Calculated properties

According to HSE, cubic ordered In1.5Ga0.5O3 (space group Ia-3, No. 206) has a HSE06 Fermi surface complexity factor for electrons of 1, a me* (HSE06, lightest direction) of 0.23 m0, a HSE06 electron effective mass along the heaviest direction of 0.23 m0, an assured n-type complexity factor calculated with the HSE06 hybrid functional of 1, an assured HSE06 electron DOS effective mass of 0.23 m0 and a minimum direct CB1–CB2 splitting near the CBM (HSE06, up to 5 eV) of 3.99 eV.
At the HSE level, monoclinic GaMgO4Sc (space group P2/m, No. 10) shows a HSE06 Fermi surface complexity factor for electrons of 1, a me* (HSE06, lightest direction) of 0.35 m0, a HSE06 electron effective mass along the heaviest direction of 0.50 m0, a HSE06 minimum direct CB1–CB2 splitting near the CBM of 1.33 eV, an assured n-type complexity factor calculated with the HSE06 hybrid functional of 1 and an assured HSE06 electron DOS effective mass of 0.41 m0.
According to HSE, monoclinic GeH8O16Si3Sr4 (space group C2, No. 5) has a HSE06 Fermi surface complexity factor for electrons of 1, a me* (HSE06, lightest direction) of 0.47 m0, a HSE06 electron effective mass along the heaviest direction of 0.51 m0, a HSE06 minimum direct CB1–CB2 splitting near the CBM of 1.69 eV, an assured n-type complexity factor calculated with the HSE06 hybrid functional of 1 and an assured HSE06 electron DOS effective mass of 0.48 m0.
According to HSE, Sc2Ga4O9 (space group C2/m) has a HSE06 Fermi surface complexity factor for electrons of 1, a me* (HSE06, lightest direction) of 0.37 m0, a HSE06 electron effective mass along the heaviest direction of 1.36 m0, a HSE06 minimum direct CB1–CB2 splitting near the CBM of 0.74 eV, an assured n-type complexity factor calculated with the HSE06 hybrid functional of 1 and an assured HSE06 electron DOS effective mass of 0.50 m0.
According to HSE, Be2GaPN4 (space group Pmn21) has a HSE06 Fermi surface complexity factor for electrons of 1.1, a me* (HSE06, lightest direction) of 0.26 m0, a HSE06 electron effective mass along the heaviest direction of 0.63 m0, a HSE06 minimum direct CB1–CB2 splitting near the CBM of 0.64 eV, an assured n-type complexity factor calculated with the HSE06 hybrid functional of 1.1 and an assured HSE06 electron DOS effective mass of 0.41 m0.
At the HSE level, CrVO4-type InO4P (space group Cmcm, No. 63) shows a HSE06 Fermi surface complexity factor for electrons of 1, a me* (HSE06, lightest direction) of 0.39 m0, a HSE06 electron effective mass along the heaviest direction of 0.40 m0, an assured n-type complexity factor calculated with the HSE06 hybrid functional of 1, an assured HSE06 electron DOS effective mass of 0.39 m0 and a minimum direct CB1–CB2 splitting near the CBM (HSE06, up to 5 eV) of 3.58 eV.
At the HSE level, orthorhombic GaO4P (space group Pna21, No. 33) shows a HSE06 Fermi surface complexity factor for electrons of 1, a me* (HSE06, lightest direction) of 0.54 m0, a HSE06 electron effective mass along the heaviest direction of 0.62 m0, a HSE06 minimum direct CB1–CB2 splitting near the CBM of 1.34 eV, an assured n-type complexity factor calculated with the HSE06 hybrid functional of 1 and an assured HSE06 electron DOS effective mass of 0.57 m0.
At the HSE level, YAsO4 (space group P4/nbm) shows a HSE06 Fermi surface complexity factor for electrons of 1.5, a me* (HSE06, lightest direction) of 0.37 m0, a HSE06 electron effective mass along the heaviest direction of 0.69 m0, a HSE06 minimum direct CB1–CB2 splitting near the CBM of 1.34 eV, an assured n-type complexity factor calculated with the HSE06 hybrid functional of 1 and an assured HSE06 electron DOS effective mass of 0.51 m0.
According to HSE, orthorhombic BeN2Si (space group Pmc21, No. 26) has a HSE06 Fermi surface complexity factor for electrons of 2, a me* (HSE06, lightest direction) of 0.34 m0, a HSE06 electron effective mass along the heaviest direction of 0.58 m0, a HSE06 minimum direct CB1–CB2 splitting near the CBM of 2.17 eV, an assured n-type complexity factor calculated with the HSE06 hybrid functional of 2 and an assured HSE06 electron DOS effective mass of 0.74 m0.
According to HSE, trigonal BaGe4O9 (space group P321, No. 150) has a HSE06 Fermi surface complexity factor for electrons of 1, a me* (HSE06, lightest direction) of 0.37 m0, a HSE06 electron effective mass along the heaviest direction of 0.39 m0, a HSE06 minimum direct CB1–CB2 splitting near the CBM of 1.63 eV, an assured n-type complexity factor calculated with the HSE06 hybrid functional of 1 and an assured HSE06 electron DOS effective mass of 0.38 m0.
According to HSE, orthorhombic GeO3Tl2 (space group Cmc21, No. 36) has a HSE06 Fermi surface complexity factor for electrons of 3.9, a me* (HSE06, lightest direction) of 0.34 m0, a HSE06 electron effective mass along the heaviest direction of 0.55 m0, a HSE06 minimum direct CB1–CB2 splitting near the CBM of 0.97 eV, an assured n-type complexity factor calculated with the HSE06 hybrid functional of 3.9 and an assured HSE06 electron DOS effective mass of 1.06 m0.
According to HSE, cubic C (space group Fd-3m, No. 227) has a HSE06 Fermi surface complexity factor for electrons of 8.5, a me* (HSE06, lightest direction) of 0.38 m0, a HSE06 electron effective mass along the heaviest direction of 0.38 m0, a HSE06 minimum direct CB1–CB2 splitting near the CBM of 1.71 eV, an assured n-type complexity factor calculated with the HSE06 hybrid functional of 8.5 and an assured HSE06 electron DOS effective mass of 1.60 m0.